Calculated properties

LDA predicts that perovskite SrTiO3 with 1 In for Ti and 1 Ta for Ti in 8 formula units (lowest arrangement found, stress-free, space group Cm, pseudocubic axes a ≤ b ≤ c) (remark: not checked against measurements; functionals give different space groups; the cell is polar, so this may be a frozen ferroelectric's response; omits the quantum motion that keeps real SrTiO3 non-polar; includes local shifts around the defects) has an ionic polarisation (point-charge model, formal valences) of 9.2 μC/cm².

LDA predicts that rutile-type TiO2 with 1 Hf substituted for Ti per 8 formula units ((110) film clamped to the lattice of MoO2, space group Cm, the ideal rutile cell's axes a ≤ b) (remark: not checked against measurements; for one orientation of the dopants; the cell is polar, so this may be a frozen ferroelectric's response; undoped rutile TiO2 comes out much too soft; includes local shifts around the defects) has an ionic polarisation (point-charge model, formal valences) of 5.3 μC/cm².

LDA gives Ba3Ti2O7 (Ruddlesden-Popper) ((001) film at +2% biaxial strain, space group Fmm2, the ideal Ruddlesden-Popper cell's axes a ≤ b) (remark: not checked against measurements; the cell is polar, so this may be a frozen ferroelectric's response) an ionic polarisation (point-charge model, formal valences) of 17.8 μC/cm².

r2SCAN+rVV10 predicts that perovskite SrTiO3 with 1 Y for Ti and 1 Ta for Ti in 4 formula units (lowest arrangement found, stress-free, space group P1, pseudocubic axes a ≤ b ≤ c) (remark: not checked against measurements; the cell is polar, so this may be a frozen ferroelectric's response; omits the quantum motion that keeps real SrTiO3 non-polar; includes local shifts around the defects) has an ionic polarisation (point-charge model, formal valences) of 18.5 μC/cm².

LDA predicts that a superlattice of alternating (111) layers of perovskite SrTiO3 and LaAlO3 (2 and 2 cation planes in turn, stress-free, space group P1, pseudocubic axes a ≤ b ≤ c) (remark: not checked against measurements; functionals give different space groups; the cell is polar, so this may be a frozen ferroelectric's response; omits the quantum motion that keeps real SrTiO3 non-polar) has an ionic polarisation (point-charge model, formal valences) of 4.2 μC/cm².

r2SCAN+rVV10 predicts that perovskite-phase SrTiO3 with 2 lanthanum substituted for strontium and 1 strontium vacancy for every 4 formula units (lowest arrangement found, stress-free, space group Amm2, pseudocubic axes a ≤ b ≤ c) (remark: not checked against measurements; the cell is polar, so this may be a frozen ferroelectric's response; omits the quantum motion that keeps real SrTiO3 non-polar; includes local shifts around the defects) has an ionic polarisation (point-charge model, formal valences) of 7.3 μC/cm².

PBEsol gives La-doped rutile TiO2 with 2 La replacing Ti and 1 O vacancy per 8 formula units (lowest arrangement found, (001) film at +2% biaxial strain, space group P1, the ideal rutile cell's axes a ≤ b) (remark: not checked against measurements; the rutile cell is partly reconstructed; the cell is polar, so this may be a frozen ferroelectric's response; undoped rutile TiO2 comes out much too soft; includes local shifts around the defects) an ionic polarisation (point-charge model, formal valences) of 6.5 μC/cm².

PBEsol predicts that rutile-type TiO2 with 1 C substituted for Ti per 8 formula units (stress-free, space group Cm, the ideal rutile cell's axes a ≤ b) (remark: not checked against measurements; the cell is polar, so this may be a frozen ferroelectric's response; undoped rutile TiO2 comes out much too soft; includes local shifts around the defects) has an ionic polarisation (point-charge model, formal valences) of 31.5 μC/cm².

r2SCAN+rVV10 gives rutile TiO2 with 2 La for Ti and 2 interstitial H in 8 formula units (lowest arrangement found, stress-free, space group P-1, the ideal rutile cell's axes a ≤ b) (remark: not checked against measurements; the rutile cell is probably only metastable; the rutile cell is partly reconstructed; functionals disagree on whether it's polar; undoped rutile TiO2 comes out much too soft; includes local shifts around the defects) an ionic polarisation (point-charge model, formal valences) of 0.0 μC/cm².

r2SCAN+rVV10 gives Al-doped rutile TiO2 with 2 Al replacing Ti and 1 O vacancy per 16 formula units (lowest arrangement found, (101) film clamped to the lattice of IrO2, space group Cm, the ideal rutile cell's axes) (remark: not checked against measurements; the rutile cell can't hold a distortion that may lower it; functionals give different space groups; for one orientation of the dopants; the cell is polar, so this may be a frozen ferroelectric's response; undoped rutile TiO2 comes out much too soft; includes local shifts around the defects) an ionic polarisation (point-charge model, formal valences) of 7.8 μC/cm².

r2SCAN+rVV10 gives a superlattice of alternating (001) layers of perovskite SrTiO3 and BaTiO3 (2 and 2 cation planes in turn, stress-free, space group Cm, pseudocubic axes a ≤ b) (remark: not checked against measurements; the cell is polar, so this may be a frozen ferroelectric's response; omits the quantum motion that keeps real SrTiO3 non-polar) an ionic polarisation (point-charge model, formal valences) of 18.7 μC/cm².

r2SCAN+rVV10 gives rutile TiO2 with 1 Sc for Ti and 1 Ta for Ti in 8 formula units (lowest arrangement found, stress-free, space group Cm, the ideal rutile cell's axes a ≤ b) (remark: not checked against measurements; functionals give different space groups; the cell is polar, so this may be a frozen ferroelectric's response; undoped rutile TiO2 comes out much too soft; includes local shifts around the defects) an ionic polarisation (point-charge model, formal valences) of 3.5 μC/cm².

LDA gives perovskite BaTiO3 ((001) film at +2% biaxial strain, space group Amm2, pseudocubic axes a ≤ b) (remark: not checked against measurements; the cell is polar, so this may be a frozen ferroelectric's response) an ionic polarisation (point-charge model, formal valences) of 25.6 μC/cm².

LDA predicts that Ca3Ti2O7 (Ruddlesden-Popper) ((001) film at +2% biaxial strain, space group Cmc21, the ideal Ruddlesden-Popper cell's axes a ≤ b) (remark: not checked against measurements; the cell is polar, so this may be a frozen ferroelectric's response) has an ionic polarisation (point-charge model, formal valences) of 21.0 μC/cm².

LDA gives SrTiO3 in the perovskite structure with 1 Zn and 2 La substituting for Ti and Sr, respectively, per 4 f.u. (lowest arrangement found, stress-free, space group P1, pseudocubic axes a ≤ b ≤ c) (remark: not checked against measurements; the cell is polar, so this may be a frozen ferroelectric's response; omits the quantum motion that keeps real SrTiO3 non-polar; includes local shifts around the defects) an ionic polarisation (point-charge model, formal valences) of 11.0 μC/cm².

LDA gives rutile TiO2–GeO2 with (110) superlattice ordering (1 and 1 cation planes in turn, stress-free, space group Pmmm, the ideal rutile cell's axes a ≤ b) (remark: not checked against measurements; functionals disagree on whether it's polar; undoped rutile TiO2 comes out much too soft) an ionic polarisation (point-charge model, formal valences) of 0.0 μC/cm².